Simulation summary

* ScCu₃Ag₂ (R3m): DFT (PBEsol) (remark: doubtful: the cell and its end members may not have kept one structure) energy of mixing from ScCu5 and ScAg5 in the F-43m structure -27.24 meV/atom